HSE06 gives Cr5B2Ge [#140] a DOS near EF (about ±0.4 eV) of 0.622 states/eV per atom.